DFT results

crystal & case & theory & remark & result \\
\hline
oxygen transfer to the surface (CO$_2$* → CO* + O*) on tetragonal MoSi$_2$(112) with Si termination and an initial O adatom density of 12.1 nm⁻² & 1.24 nm² cell & optB88-vdW//rev-vdW-DF2 & the same calculation in rev-vdW-DF2 missed its lab check on clean surfaces' barriers; the surface itself rearranges; the layer has a lower arrangement that the search missed; the barrier may be too high, as the path starts above the reactants' lowest state; the layer rearranges into a higher form than its reference, and a lower one may exist; may include a further rebuilding of the surface & activation energy from the adsorbed reactant 0.88 eV \\
amorphous In-Ga mixed oxide with a molar In-to-Ga ratio of 3:1 & Ga atom (bonded to 4 O; 2.86 Å from the defect) at an O vacancy holding one H (charge +1; as H on metal; the missing O was bonded to 3 In and 1 Ga; nearest metals In at 2.0 Å, In at 2.2 Å, In at 2.3 Å, Ga at 2.9 Å and In at 3.7 Å) & r²SCAN & not checked against measurements; a learned potential made the glass; without the cell's charged background, about 0.2 eV higher per unit of positive charge; with the core hole its sign may differ & initial-state ΔBE(Ga 1s) vs. the Ga mean in the defect-free film 0.28 eV; initial-state ΔBE(Ga 1s) vs. the same atom without the defect -0.11 eV \\
gas-phase dissociation AlHMe2⁻ → AlHMe + CH3⁻ & - & ωB97M-V//ωB97X-D3(BJ) & not checked against measurements; the ion is at best metastable & dissociation energy at 0 K 3.47 eV \\
sp²-bonded a-BN & reaction B-N + HF → B-F + H-N of one molecule with one B-N bond, at one 1.46 Å bond picked as typical, with the attacked B bonded to 3 N, and the leaving N to 3 B at angles of 121° and 129° to the bond, before the molecule comes & r²SCAN+rVV10 & the glass is a bond-switching model & net atomic charge on the attacked B (Bader) 2.26 e; Bader charge on the leaving N atom -2.27 e \\